Simulation summary

Compound & Symmetry & System & Theory & Remark & Result \\
\hline
SnB2TiO6 & R-3, #148 & point defect Zr_Ti, site fraction 1/4 & DFT-PBEsol & doubtful: the cell isn't fully relaxed & ΔE_sub -0.95 eV \\
VMo4Sn & Cmmm, #65 & - & AM05 & doubtful: it includes the strain energy of another functional's geometry & mixing energy relative to Mo5Sn and V5Sn in the Cmmm structure -27.97 meV/atom \\
Hf5TiNbN7 & R3m, #160 & - & DFT-PBEsol & - & average DOS within approximately ±0.4 eV of the Fermi level 0.339 states/eV per atom \\
Pt4Pd4Bi (100) & I4/mmm, #139 & slab thickness = 16.9 Å & HISS & - & calculated electronic band gap 0.00 eV \\